Simulation summary

crystal  symmetry  case  method  remark  defect formation enthalpy ΔH_f [eV]
Ge5SiN8  I-4, #82  neutral hydrogen interstitial, 28-atom cell, from the pure elements  PET-OMat-S (machine-learned potential)  -  0.36
Cd2SSe  P4/mmm, #123  neutral cadmium monovacancy (next to 2 S and 4 Se), 32-atom cell, from the pure elements  PET-MAD-S 1.6 (machine-learned potential)  -  2.34
barium manganese trioxide  Pm-3m, #221  neutral oxygen self-interstitial, 40-atom cell, from the pure elements  DFT (PBEsol)  -  2.14
TiNbCuAl5  P4/mmm, #123  neutral antisite niobium on the titanium sublattice, 32-atom cell, from the pure elements  MACE-MPA-0 (machine-learned potential)  -  0.07
Mg2CdZnTe4  Pm, #6  neutral antisite tellurium on the magnesium sublattice (site 1 of 2), 32-atom cell, from the pure elements  DFT (PBE)  doubtful: it includes the strain energy of another functional's geometry  3.20
La2NiSi3  P-6m2, #187  neutral hydrogen interstitial, 24-atom cell, from the pure elements  DFT (PBE)  doubtful: it includes the strain energy of another functional's geometry  -0.28
wurtzite magnesium telluride  -  neutral lithium interstitial, 36-atom cell, Te-rich  DFT (PBE)  -  0.78
Ti3HfCN3  R3m, #160  neutral antisite titanium on the hafnium sublattice, 32-atom cell, from the pure elements  SevenNet-l3i5 (machine-learned potential)  -  0.02
MgCdSSe  P3m1, #156  neutral antisite selenium on the sulfur sublattice, 36-atom cell, from the pure elements  RPBE  doubtful: it includes the strain energy of another functional's geometry  0.29
GeSiCSn  Pm, #6  neutral silicon self-interstitial, 24-atom cell, from the pure elements  PBE+D3(BJ)  doubtful: it includes the strain energy of another functional's geometry  3.69
Ta2Br5Cl3  Cm, #8  neutral lithium interstitial, 30-atom cell, from the pure elements  MACE-MPA-0+D3(BJ) (machine-learned potential)  -  -2.04
Li6O2ClBr  P4/mmm  neutral Li vacancy (2-fold site), 30-atom cell, from the pure elements  DFT (PBE)  -  3.65
HfPtS2Se2  Pm, #6  neutral hafnium monovacancy, 24-atom cell, from the pure elements  PBE+D3(BJ)  -  7.12
GeSi3O8  P2/m  neutral Si vacancy (site 1 of 2), 48-atom cell, from the pure elements  PW91  doubtful: it includes the strain energy of another functional's geometry  13.47
MgZnO2  R-3m, #166  neutral zinc monovacancy, 28-atom cell, from the pure elements  DFT (PBEsol)  -  4.90
SrCa  P4/mmm  neutral Sr vacancy, 32-atom cell, Sr-rich  PET-OMat-S (machine-learned potential)  -  0.93
SiGe7  Amm2  neutral Ge vacancy (site 2 of 5), 32-atom cell, Si-rich  DFT-LDA  doubtful: it includes the strain energy of another functional's geometry  2.77
Ge11Si4C  Pm  neutral Ge vacancy (site 7 of 11), 32-atom cell, from the pure elements  DFT (PBE)  -  2.15
Ge3SiO8  P2/m, #10  neutral silicon monovacancy, 48-atom cell, from the pure elements  DFT (PBE)  -  13.32
NaReO4  C2/c  neutral Na vacancy, 24-atom cell, from the pure elements  LAK  doubtful: it includes the strain energy of another functional's geometry  6.39
monoclinic sodium nickel dioxide  -  neutral hydrogen interstitial, 36-atom cell, from the pure elements  DFT (PBEsol)  -  0.11
Ti3Co3Ge2Si  P3, #143  neutral antisite cobalt on the germanium sublattice (next to 3 Co and 6 Ti), 27-atom cell, from the pure elements  DFT (PBEsol)  -  1.81
InLiO  P4/mmm, #123  neutral antisite indium on the lithium sublattice, under -1.5% of biaxial strain in the (001) plane (on the ordered crystal's own axes), 24-atom cell, from the pure elements  DFT (PBEsol)  -  1.51
Cs2Rb  Fmmm, #69  neutral rubidium monovacancy, 27-atom cell, Rb-rich  revPBE+D3(BJ)  doubtful: it includes the strain energy of another functional's geometry  0.32